Computed values

At the r²SCAN+rVV10 level, YIn2SnSe4 (yttrium indium tin selenide) (P2/m, no. 10) shows a number of 4d electrons per yttrium atom in filled states of 1.8, a number of 5s electrons per indium atom in filled states of 1.7, an occupied In 5s band center relative to the Fermi level of -3.54 eV, a number of 5p electrons per indium atom in filled states of 1.2, a number of 5s electrons per tin atom in filled states of 1.9 and an occupied Sn 5s band center relative to the Fermi level of -6.08 eV.

At the r²SCAN+rVV10 level, RbUOBr4 (C2/m, no. 12) shows a number of 4p electrons per rubidium atom in filled states of 6.0, a rubidium 4p band centre (filled states only, valence band top at zero) of -9.71 eV, a number of 6d electrons per uranium atom in filled states of 1.8, a uranium 6d band centre (filled states only, valence band top at zero) of -3.19 eV, a number of 5f electrons per uranium atom in filled states of 2.7 and a uranium 5f band centre (filled states only, valence band top at zero) of -1.33 eV.